Simulation summary

RuPd₂Co₃Si₃ (#38) by PBEsol => DOS within ~0.2 eV of EF 0.868 states/eV per atom, spin polarization ratio near the Fermi energy -32.27 %, max. atomic spin moment ms 0.852 Bohr magnetons
TiWCN (#156) by PBEsol => DOS within ~0.2 eV of EF 0.451 states/eV per atom, average band velocity magnitude at EF 2.347 10⁵ m/s, spin polarization ratio near the Fermi energy -4.71 %, max. atomic spin moment ms 0.411 Bohr magnetons
CrHfCN (P4/mmm), on the lattice of TiHfCN by PBE => DOS within ~0.2 eV of EF 0.389 states/eV per atom, average band velocity magnitude at EF 4.286 10⁵ m/s, spin polarization ratio near the Fermi energy 45.68 %, max. atomic spin moment ms 2.445 Bohr magnetons
PtCuAl (#156), under 9 GPa by rev-vdW-DF2 => DOS within ~0.2 eV of EF 0.452 states/eV per atom, average band velocity magnitude at EF 6.925 10⁵ m/s
LaNbS₄ (#8), under 2 GPa by LDA => DOS within ~0.2 eV of EF 0.554 states/eV per atom
Nb₂Mo₂CAs₃ (#156) by PBEsol => DOS within ~0.2 eV of EF 0.420 states/eV per atom
SrMg3 (P63/mmc), +1.5% biaxial strain in the (0001) plane by PBE => DOS within ~0.2 eV of EF 0.716 states/eV per atom, avg. in-plane stress (+ = tension) 0.475 GPa
CoAgInSb (#31) by PBEsol => DOS within ~0.2 eV of EF 0.623 states/eV per atom, spin polarization ratio near the Fermi energy -18.73 %, max. atomic spin moment ms 0.525 Bohr magnetons